Simulation summary

HfCp2Me2 adsorbed on amorphous SiO2 with 4.1 OH per nm², molecularly adsorbed at 0.69 per nm² by r²SCAN+rVV10 (remark: one small patch, and a learned potential made the glass; the surface is metastable, as it has a lower form) -> d_min(C_ads···H_surf), nonbonded 2.10 Å, maximum change in Hf–C bond length upon adsorption -0.028 Å